- α-cristobalite SiO₂(101) slab bearing 4.9 single silanols (≡Si-OH) per square nanometer of surface, band of the Si-O stretch of OH bonded to Si (mixed with the motion of the slab's own bonds; bend of OH bonded to Si; the lower in wavenumber of 2 such; one mode per cell) at the reacting site after the step O-HfI3* + H → O-HfI2* + HI (earlier: HfI4 binds at O-H and loses I as HI), in-plane cell area of 1.6 nm²: r2SCAN+rVV10 (remark: the product may have lower forms) mean length of the bonds involved in the stretch 1.640 angstrom, Cartesian IFC between the bonded atoms in the bond direction 24.6 eV/Å²